Simulation summary

## Na₂ZrTeS₂ (C2/m, monoclinic)
DFT (r2SCAN) results
electron density-of-states effective mass: 3.2 m_0
effective density of states in the conduction band at room temperature: 1.4e+20 per cm³
E_CB2 − E_CB1: 0.09 eV
hole effective mass: 0.54 m_0
hole DOS effective mass: 0.69 m_0
effective density of states for holes at room temperature: 1.4e+19 per cm³

## TaNi₁₂Si₃ (P4/mmm, tetragonal)
DFT (r2SCAN) results
theoretical band-gap energy (incl. SOC): 0.00 eV

## La₂Ag₃Zn₄Ga (P4̄m2, tetragonal)
DFT (r2SCAN) results
La 5d PDOS per atom integrated over occupied states: 2.4
La 5d-band center vs. EF (occupied states): -2.03 eV
La 4f PDOS per atom integrated over occupied states: 0.2
La 4f-band center vs. EF (occupied states): -1.50 eV
Ag 4d PDOS per atom integrated over occupied states: 9.8
Ag 4d-band center vs. EF (occupied states): -5.25 eV

## Ba₂Zn₂As₂O (P6₃/mmc, hexagonal)
DFT (r2SCAN) results
average QTAIM atomic volume of Ba: 25.9 Å3
average QTAIM atomic volume of Zn: 15.5 Å3
average QTAIM atomic volume of As: 33.3 Å3
average QTAIM atomic volume of O: 13.6 Å3

## Hf₂TaAl (P4/mmm, tetragonal)
DFT (r2SCAN) results
formation enthalpy: -0.18 eV atom⁻¹

## TmRu₃B₂ (P6/mmm, hexagonal)
DFT (r2SCAN) results
absorption cross section per particle volume (C_abs/V) for a small sphere immersed in water, 400 to 700 nm: 17 μm²/μm³
absorption cross section per particle volume (C_abs/V) for a small sphere immersed in water, 700 to 1350 nm: 4.4 μm²/μm³

## tetragonal Heusler Rh₂FeSb
DFT (r2SCAN) results
average QTAIM atomic volume of Rh: 16.1 Å3
average QTAIM atomic volume of Fe: 10.7 Å3
average QTAIM atomic volume of Sb: 16.5 Å3

## bismuth antimonide (Pmma, orthorhombic)
r2SCAN+rVV10 results
DOS at the Fermi level (SOC included): 0.08 per eV per atom